Computed values

crystal & space group & case & experimental value & method & remark & result \\
\hline
MgHfIrZn & F$\bar{4}$3m & in the MgTiIrZn lattice & - & DFT (PBEsol) & - & room-temperature resistivity 26.1 uOhm cm \\
Sn$_2$V$_2$CGe$_3$ & Pmm2 & - & - & DFT (r2SCAN) & doubtful: it relaxed to a cell whose proportions differ from the given one's by over 8% & DOS within ~0.2 eV of E$_F$ 0.563 states/eV per atom; spin polarisation in the vicinity of the Fermi level 36.91 %; maximum atom-resolved spin moment 2.290 μ_B \\
K3Ag3Sb2 & R-3m & - & - & HLE16 & - & mean electronic dielectric constant ε$_∞$ 5.905; static refractive index n(0) averaged over directions 2.430 \\
Ba$_2$SrPbSe$_4$ & P2/m & biaxial ε$_∥$ = +2.25%, (001) plane & - & DFT (r2SCAN) & - & longest center-to-vertex distance in the Ba coordination polyhedron 3.310 Å; strain along the (001) plane normal -2.189 % \\
SbI$_3$Br$_2$Cl$_6$ & P$\bar{1}$ & - & - & DD-RSH-CAM & - & calculated minimum vertical band gap 3.087 eV \\
C15 CaAl2 & Fd-3m & - & a = 8.02 Å (C15 Laves), density 2.405 g/cm³ (X-ray density) & DFT (r2SCAN) & - & unit cell dimension a 7.979 Å; theoretical density 2.459 g/cm³; average nearest-neighbor distance ⟨d$_{NN}$⟩ 2.983 Å \\
Ba$_2$CuO$_2$F & R$\bar{3}$m & - & - & optB86b-vdW & - & calculated energy gap 2.34 eV \\
CaZn$_2$Al$_2$ & I4/mmm & - & - & hybrid DFT (HSE06) & - & calculated energy gap 0.00 eV \\